First-principles data

Within r²SCAN, BaHgSn (space group P63/mmc) is found to have a plasmonic figure of merit −ε′/ε″ at 532 nm of 0.03, a reflectance at 532 nm of 42 %, a luminous transmittance in daylight (10 nm film) of 38 % and an absolute reflectance anisotropy between polarizations at 532 nm of 22 points.